At the r2SCAN+rVV10 level, rhombohedral ZrOTe (space group No. 166) shows a mass density of 6.40 g/cm^3, an energy above the convex hull of competing phases of 125 meV/atom and a cohesive energy per atom of 6.08 eV/atom. At the r2SCAN+rVV10 level, tetragonal MgMnGe (space group No. 129) shows a mass density of 4.85 g/cm^3, an energy above the convex hull of competing phases of -28 meV/atom, a cohesive energy per atom of 3.42 eV/atom and a Fermi-level density of states of 0.29 per eV per atom.